alpha-quartz germania (P3<sub>1</sub>21), interstitial Pd diffusion, path: the lowest for long-range travel along one line, charge +2 by r2SCAN meta-GGA (remark: a rival form or path lies close; not checked against measurements) -> migration volume (positive if pressure raises the barrier) 8.5 Å³, slope of the migration barrier with tensile biaxial strain in the (001) plane -11 meV/%, slope of the migration barrier with tensile strain under uniaxial stress along [100] (minimum over orientations) -12 meV/%, slope of the migration barrier with tensile strain under uniaxial stress along [100] (maximum over orientations) 7 meV/%
theta-aluminum oxide, diffusion of Al-site Zn via Al vacancies, path: the lowest for long-range travel along one line, charge -4 by DFT (PBEsol) (remark: the pair may not be bound; a rival form or path lies close; not checked against measurements) -> migration volume (positive if pressure raises the barrier) 11.3 Å³, slope of the migration barrier with tensile biaxial strain in the (001) plane -247 meV/%, slope of the migration barrier with tensile strain under uniaxial stress along [100] 52 meV/%
cubic Sc2O3 (Ia-3), Ti migration by the vacancy mechanism, path: the lowest for long-range travel, on Sc's site, paired with a vacancy of Sc, charge -2 by r2SCAN meta-GGA (remark: a rival form or path lies close; not checked against measurements) -> migration volume (positive if pressure raises the barrier) 5.4 Å³, slope of the migration barrier with tensile biaxial strain in the (001) plane (minimum over orientations) -268 meV/%, slope of the migration barrier with tensile biaxial strain in the (001) plane (maximum over orientations) 45 meV/%, slope of the migration barrier with tensile strain under uniaxial stress along [110] (minimum over orientations) -161 meV/%, slope of the migration barrier with tensile strain under uniaxial stress along [110] (maximum over orientations) 50 meV/%